Mo native oxide, modeled as a-MoO3 with 4.1 OH/nm², reaction hexyne → C6H9* + H* (by C-H scission; hexyne = 3-hexyne), 1.46 nm² periodic slab model by HSE06-D3(BJ)//r2SCAN+rVV10 (remark: not checked against measurements; one patch of a glass that a learned potential made) -> final-state energy with products adsorbed, relative to reactants at infinite separation -1.49 eV
wurtzite GaN with Hf on 12.5% of the cation sites and compensating vacancies on 4.17% of the cation sites, stress-free, one quasi-random Ga40Hf6N48 cell, uniform polarization reversal through the layered hexagonal structure by DFT-PBEsol (remark: the same calculation in r2SCAN+rVV10 missed its lab check; real films switch at far lower fields) -> intrinsic E_c from the steepest slope of the path (forward) 25.6 MV/cm, intrinsic switching field from the maximum slope of the energy path, backward 26.1 MV/cm
clean (111) surface of copper, tricarbonyl(2,3-dimethylbutadiene)ruthenium adsorbed on a full inhibitor layer of butylphosphonic acid (bound by BuPO3H2 → PC4H10O3* + ½ H2; 5.4 per nm²), less one molecule per cell,, lateral cell area 1.48 nm², under 10 Pa of gas by transition-state theory on optB88-vdW//r2SCAN+rVV10 (remark: not checked against measurements; the reference layer relaxed to a lower form; with estimated vibrations) -> lg θ_eq for molecular adsorption at 250 °C, with no reactions considered -9.3
gaseous PH2Et, name: ethylphosphine by binary-encounter-Bethe (BEB) theory on Hartree-Fock orbitals with an ωB97M-V threshold (remark: not checked against measurements) -> peak electron-impact TICS 9.85 Å², electron energy at the peak of the ionisation cross section 68 eV